Compound  System  Theory  Remark  Diffusion barrier for 10 Å of travel starting at the global-minimum site [eV]
an extra Co atom in amorphous LaAlO3  charge 0, mean over cells  r²SCAN  not checked against measurements; a learned potential made the glass  1.48
nickel interstitial in amorphous ZrSiO4  +2 charge state, average over supercells  r²SCAN  not checked against measurements; a learned potential made the glass  1.96